PET-OMat-S+D3(BJ) (machine-learned potential) predicts that AlGa$_4$As$_5$ [I$\bar{4}$] (remark: without LO-TO splitting) has a maximum zone-center phonon frequency (no LO-TO splitting) of 350 cm^-1. SevenNet-l3i5 (machine-learned potential) predicts that Pd$_4$Pt$_2$GeSi$_2$ [Amm2] (remark: without LO-TO splitting) has a maximum zone-center phonon frequency (no LO-TO splitting) of 395 cm^-1. PET-OMat-S+D3(BJ) (machine-learned potential) predicts that Bi2InSbTe6 [Cm] (remark: without LO-TO splitting) has a maximum zone-center phonon frequency (no LO-TO splitting) of 149 cm^-1. PET-OMat-S+D3(BJ) (machine-learned potential) predicts that BiSb$_3$Se$_3$Te$_3$ [Cm] (remark: without LO-TO splitting) has a maximum zone-center phonon frequency (no LO-TO splitting) of 179 cm^-1. DFT-PBEsol predicts that TaNbC2 [P4/mmm] (remark: without LO-TO splitting) has a maximum zone-center phonon frequency (no LO-TO splitting) of 625 cm^-1. DFT-PBE predicts that CdInAlO4 [R3m] (remark: without LO-TO splitting) has a maximum zone-center phonon frequency (no LO-TO splitting) of 649 cm^-1. PET-OMat-S (machine-learned potential) gives MoWGe$_2$Si$_2$ [Amm2] (remark: without LO-TO splitting) a maximum zone-center phonon frequency (no LO-TO splitting) of 352 cm^-1. DFT-PBEsol gives InZnScO$_4$ [R3m] (remark: without LO-TO splitting) a maximum zone-center phonon frequency (no LO-TO splitting) of 622 cm^-1. PET-OMat-S (machine-learned potential) gives NiHfSi$_2$ [Pmn2$_1$] (remark: without LO-TO splitting) a maximum zone-center phonon frequency (no LO-TO splitting) of 398 cm^-1. DFT-PBE predicts that InSc$_4$N$_5$ [I4/mmm] (remark: without LO-TO splitting) has a maximum zone-center phonon frequency (no LO-TO splitting) of 617 cm^-1. DFT-PBEsol gives MoTa$_2$Si$_6$ [C222] (remark: without LO-TO splitting) a maximum zone-center phonon frequency (no LO-TO splitting) of 426 cm^-1. DFT-PBEsol predicts that Nb$_4$CN [P2$_1$/m] (remark: without LO-TO splitting) has a maximum zone-center phonon frequency (no LO-TO splitting) of 644 cm^-1. PET-OMat-S (machine-learned potential) predicts that Ti$_2$HfN$_3$ [C2/c] (remark: without LO-TO splitting) has a maximum zone-center phonon frequency (no LO-TO splitting) of 635 cm^-1. EAM (force field) gives Al$_4$CuAu [I422] (remark: without LO-TO splitting) a maximum zone-center phonon frequency (no LO-TO splitting) of 260 cm^-1. DFT (LDA) gives Hg$_2$CdMg$_2$S$_5$ [I$\bar{4}$m2] (remark: without LO-TO splitting) a maximum zone-center phonon frequency (no LO-TO splitting) of 360 cm^-1. SevenNet-0+D3(BJ) (machine-learned potential) gives CsRbGa2S4 [C2] (remark: without LO-TO splitting) a maximum zone-center phonon frequency (no LO-TO splitting) of 355 cm^-1.